First-principles data

[r²SCAN+rVV10] AgInSe₂(101)/AlGaN₂(100) [wurtzite (11-20)]: work of separation W_sep = 1.07 J/m^2, smallest cross-interface atomic separation = 2.18 angstrom, potential step due to the interface dipole = 0.561 eV
[r²SCAN+rVV10] TiS₂ contact to monolayer arsenene: work of adhesion W_adh for rigid separation = 0.251 J/m^2, out-of-plane spacing between the 2D layer and the electrode = 3.34 angstrom, contact work function = 5.99 eV, VL shift on addition of the two-dimensional layer = -0.440 eV
[r²SCAN+rVV10] Ti₂GaC(0001)/hexagonal MoS₂(0001), lattice match 2 (remark: this method failed a lab check: work of separation): work of separation W_sep = 2.18 J/m^2
[r²SCAN+rVV10] Fm-3m GdSb(100) on P-3m1 HfS2(0001) (remark: this method failed a lab check: work of separation): work of separation W_sep = 0.467 J/m^2
[r²SCAN+rVV10] Al(100)/BaGeO₃(001) (remark: this method failed a lab check: work of separation): work of separation W_sep = 0.794 J/m^2
[r²SCAN+rVV10 with HSE06 band edges] ThN(100) on a Sb₂Se₃(100) substrate (remark: this method failed a lab check: a barrier's change between two metals on one substrate): electron Schottky barrier = 0.197 eV, hole Schottky barrier = 1.14 eV
[r²SCAN+rVV10] CaMg₂As₂(0001)/SnTe(111): work of separation W_sep = 0.702 J/m^2, smallest cross-interface atomic separation = 2.92 angstrom, potential step due to the interface dipole = -0.508 eV
[r²SCAN+rVV10] Sb₂Se₃(101)/Si(110), lattice match 2: work of separation W_sep = 0.841 J/m^2, smallest cross-interface atomic separation = 2.33 angstrom, potential step due to the interface dipole = -0.0523 eV
[r²SCAN+rVV10] Sb₂S₃(100)/K₂HgO₂(001): work of separation W_sep = 0.214 J/m^2, smallest cross-interface atomic separation = 3.30 angstrom, potential step due to the interface dipole = 0.954 eV
[r²SCAN+rVV10] Ag(111)/Bi₂Te₂Se(0001), lattice match 2: smallest cross-interface atomic separation = 2.80 angstrom, potential step due to the interface dipole = 0.341 eV
[r²SCAN+rVV10] KHoS₂(101̄4)/BeO(101̄0): work of separation W_sep = 1.14 J/m^2, smallest cross-interface atomic separation = 2.23 angstrom, potential step due to the interface dipole = -0.789 eV
[r²SCAN+rVV10 with HSE06 band edges] P-6m2 InSe(0001) on R-3m BaSiF6(11-20): valence band discontinuity ΔE_v (positive if higher in the film) = 4.75 eV, conduction band discontinuity ΔE_c (positive if higher in the film) = -4.47 eV